Simulation summary

Calculations on a free-standing (001) slab of polar orthorhombic (Pca21) Hf0.5Zr0.5O2 with 6 cation layers (polar axis c, Hf and Zr in alternate planes, 1×2 cell, with 2 × (OH⁻ added on the positive face and H⁺ added on the negative face), doped with 1 Ce for Hf per 53 Å² cell, dopants in the outermost cation layer at the polarization's negative face) with LDA on r2SCAN+rVV10 geometries (remark: the same calculation in r2SCAN+rVV10 missed its lab check) yield a segregation energy from the film's middle (negative if favorable) of -0.976 eV per Ce.
Calculations on the Co_Cu–S_Cu defect pair in copper (Cu) (Fm-3m) (supercell size: 108 sites) with RPBE on rescaled r2SCAN geometries (remark: the same calculation in r2SCAN missed its lab check on indium's pairs in Cu and Ag) yield a binding energy (of the most stable configuration found, positive if they attract) of 0.130 eV.
With harmonic transition-state theory on r2SCAN+rVV10//rev-vdW-DF2, we obtain for the reaction SiI2OH* → SiI2* + OH* on Mo/Si-terminated tetragonal MoSi2(110) (remark: the same calculation in rev-vdW-DF2 missed its lab check on barriers) a log10 of the forward rate constant in s⁻¹ (200 °C) of 0.6, a log10 of the forward rate constant in s⁻¹ (300 °C) of 2.6, a log10 of the forward rate constant in s⁻¹ (400 °C) of 3.9 and a log10 of the backward rate constant in s⁻¹ (300 °C, per site at unit coverages) of 8.9.
Calculations on ruthenium (Ru) (Fm-3m) (uniaxial strain ⊥ (100), zero transverse strain) with RPBE yield a true tensile stress (at 1.2% tensile strain) of 5.14 GPa, a true tensile stress (at 3% tensile strain) of 12.1 GPa and a true tensile stress (at 6% tensile strain) of 22.4 GPa.
With r2SCAN+rVV10, we obtain for a shorted capacitor of wurtzite Ga0.67Sc0.33N (0001) between Al-ended IrAl(001) electrodes (8 cation planes thick, ordered alloy with zigzag chains of the rarer cation, CsCl-type IrAl strained to fit the film, abrupt single-domain model) (remark: this method missed its lab check; includes any change in the interface's bonding) a change in the electron barrier on polarization switching (pointing away from the electrode minus toward it) of -1.29 eV and an effective screening length of -0.046 Å.
Calculations on SiI2OCH(CH2N(CH3)2)(CH3) adsorbed on Ni/Si-terminated NiSi(111) precovered with 10.4 O per nm² (lateral cell area: 1.54 nm²) with rev-vdW-DF2 (remark: this method missed its lab check on clean surfaces; the surface itself rearranges; the layer rearranges into a lower form than its reference; an adsorbed state may be short-lived; may include a further rebuilding of the surface) yield a formation energy (against CH4(g), NH3(g), H2O(g), SiH4(g), HI(g) and H2(g)) of 1.01 eV and a change in adsorption energy from the clean surface (positive if weaker) of 1.02 eV.
Calculations on adsorbed cyclic CH2CH2CH2CHCHCH on the Ti5Si3(0001) surface exposing both Si and Ti with optB88-vdW//rev-vdW-DF2 (remark: the same calculation in rev-vdW-DF2 missed its lab check; the program warned about an electronic state) yield a formation energy (against CH4(g) and H2(g)) of 3.81 eV.
With DFT (r2SCAN), we obtain for C on O's site next to interstitial H in HfZrO4 (Pc) (on the O site with 2 Hf + 1 Zr neighbours at a mean 2.11 Å, net spin 1 μB at charge +2 and 0 μB at charge +1, in a metastable form at charge +1) (remark: it has rearranged away from the named sites; one charge is never the lowest (negative U); the host also self-traps holes; such barriers missed their lab check, and real ones can be far lower) a classical capture barrier from the configuration-coordinate curves (hole capture at charge +1) of 0.10 eV and a Marcus capture barrier (hole capture at charge +1) of 0.09 eV.